Calculated properties

Q: What does PBE0-D3(BJ) give for gaseous TiMe3?
A: The molecular dipole moment is 1.02 D, the orbital energy of the HOMO is -5.66 eV, the calculated HOMO-LUMO energy gap is 4.39 eV, the ZPE is 264.2 kJ/mol, the S°_298 is 382 J/(mol K) and the harmonic wavenumber of the strongest infrared band is 586 cm-1.

Q: What does rev-vdW-DF2 give for the H-elimination step cyclo[C(CHCH)CHCHCHCHCH]* → cyclo[C(CHC)CHCHCHCHCH]* + H* on an Ru(10-11) slab (remark: this method missed its lab check)?
A: The activation energy (E_a) relative to the adsorbed reactant state is 0.38 eV.

Task: estimate the r2SCAN-D4//ωB97X-D3(BJ) result for the gas-phase dissociative ionization e⁻ + TiMeCl2 → TiCl2 + CH3⁺ + 2 e⁻ (remark: not checked against measurements).
Answer: thermodynamic threshold energy at 0 K 12.66 eV

Q: What does LAK on r2SCAN geometries give for an O atom (neighbours Zn at 2.00 Å (which has 5 O), In at 2.10 Å (5 O), In at 2.23 Å (5 O), In at 2.26 Å (6 O); 2.58 Å from the defect) at an O vacancy holding two H (charge 0; as two H on metals; the missing O was bonded to 3 In; nearest metals In at 2.0 Å, In at 2.2 Å, In at 2.3 Å, Ga at 3.0 Å and Zn at 3.1 Å) in amorphous In-Ga-Zn oxide (In:Ga:Zn = 4:2:3) (remark: such values missed their lab check; a learned potential made the glass; the sign means little, as η is near 1)?
A: The ¹⁷O QCC (C_Q) is -1.55 MHz and the electric field gradient asymmetry parameter is 0.94.

Task: estimate the HSE06 ΔSCF result for a Hf atom (bonded to 6 O at 2.04 to 2.22 Å; 2.2 Å from the defect's centre; 1.5 Å into the orthorhombic Hf0.5Zr0.5O2 from the interface) at an O vacancy (charge +2; 0.4 Å into the orthorhombic Hf0.5Zr0.5O2 from the interface) in a stack of orthorhombic Hf0.5Zr0.5O2(100) film on an amorphous SiO2 substrate (remark: atoms' shifts narrowly missed their lab check; one small model of the interface; the alloy is an ordered stand-in; atoms move off their sites; the frozen core made Hf's shifts 21% too large in test molecules).
Answer: core-level Hf 4f binding-energy shift (relative to the mean line inside the orthorhombic Hf0.5Zr0.5O2 without the defect) 0.97 eV

Q: What does PBEsol + defect scattering theory give for a substitutional iridium atom (IrMo) in Mo [Im-3m]?
A: The specific residual resistivity (dilute limit) is 4.44 μΩ cm per at.%.

Task: estimate the r2SCAN result for the Σ3 (112)[1-10] symmetric tilt grain boundary in CsCl-type RhAl.
Answer: maximum interstitial hole radius (hole center to nearest nucleus) 1.90 angstrom

Task: estimate the HSE06-D3(BJ)//r2SCAN+rVV10 result for (1,3-cyclohexadiene)(p-cymene)ruthenium adsorbed on a full inhibitor layer of acetic acid (bound by AcOH + NH2* → C2H3O2* + NH3; 4.3 per nm²) on a-Si3N4 slab terminated by NH2 (4.3 nm⁻²) and NH (4.3 nm⁻²) (1.16 nm² cell) (remark: not checked against measurements; one patch of a glass that a learned potential made; the slab has a lower form).
Answer: E_ads of the molecule (negative = bound) -0.98 eV

Task: estimate the DD-RSH-CAM result for a silicon interstitial (Si_i) in AlSb (remark: a lower state may be missing; spin-orbit coupling matters here, and is left out; a charge may not be stable; this method missed its lab check).
Answer: (+/2+) defect level above the top of the valence band 0.79 eV, (+/2+) defect level below the bottom of the conduction band 1.00 eV, (0/+) defect level above the top of the valence band 0.98 eV and (0/+) defect level below the bottom of the conduction band 0.81 eV

Task: estimate the HSE06 on r2SCAN geometries result for InGaZnO4 (R3m) with Nb on 11.1% of the Zn sites (1.4×10²¹ cm⁻³) (crystal with Ga and Zn in separate layers, periodic array of neutral dopants, at the undoped r2SCAN lattice, no spin-orbit coupling) (remark: this method missed its lab check; its carriers are neither clearly free nor bound).
Answer: calculated Δ(E_C − E_V) on doping for the host-like band edges 0.038 eV

Task: estimate the RPBE ΔSCF on r2SCAN+rVV10 geometries result for a C atom (bonded to H and 2 C, and to Si of the surface) of intact adsorbed pyrrole on clean (001) face of TiSi2 in the C54 structure (coverage 0.64 per nm²) (remark: its lab check passed, but had no case like this; the thin slab distorts; the surface is metastable, as it has a lower form).
Answer: C 1s core-electron binding energy (CEBE) from E_F on a scale anchored to one measured line 284.60 eV

Task: estimate the r2SCAN with a full core hole result for an O atom (neighbours Ga at 1.91 Å (which has 4 O), Ga at 1.92 Å (4 O), Ga at 1.97 Å (5 O), Zn at 2.06 Å (6 O)) in glassy InGaZnO4 (defect-free, quenched sample 2, 1 eV broadening, energy scale calibrated to ZnO's measured peak) (remark: not checked against measurements; a learned potential made the glass).
Answer: maximum cross-section σ_max of the 1st of 2 O K-edge absorption peaks 1.13 Mb and O K-edge XAS peak cross-section (peak 2 of 2) 0.84 Mb

Task: estimate the r2SCAN+rVV10 result for h-BN-like GaN with 16.7% Y substitution on the cation sublattice, layers constrained to be planar (clamped to the wurtzite phase's (0001) plane at -2% biaxial strain, one quasi-random Ga40Y8N48 cell).
Answer: cell volume per cation 25.35 Å^3, c/a lattice parameter ratio 1.756 and average in-plane stress (positive = tensile, negative = compressive) -14.9 GPa

Q: What does B2GP-PLYP-D3(BJ)//ωB97X-D3(BJ) give for the gas-phase ion-pair formation e⁻ + ZnCl(hfac) → ZnCl⁺ + hfac⁻ + e⁻ (hfac: hexafluoroacetylacetonato) (remark: not checked against measurements)?
A: The thermodynamic threshold energy at 0 K is 9.18 eV.

Q: What does optB88-vdW//rev-vdW-DF2 give for W(C6H6)2 on Si-terminated tetragonal WSi2(112) (remark: the same calculation in rev-vdW-DF2 missed its lab check on binding energies)?
A: The Gibbs free energy change on adsorption (harmonic) at 200 °C and 10 Pa is 0.02 eV, the Gibbs free energy change on adsorption (harmonic) at 300 °C and 10 Pa is 0.28 eV and the Gibbs free energy change on adsorption (harmonic) at 400 °C and 10 Pa is 0.55 eV.

Q: What does RPBE ΔSCF on r2SCAN+rVV10 geometries give for an F atom (bonded to W) of intact adsorbed WF6 on bare, unpassivated (110) RuAl (coverage 1.00 per nm²) (remark: its lab check passed, but had no case like this; partly dissociated, with a bond stretched by over 18%; at best metastable, as a reacted form is lower)?
A: The F 1s core-electron binding energy (CEBE) from E_F on a scale anchored to one measured line is 683.66 eV.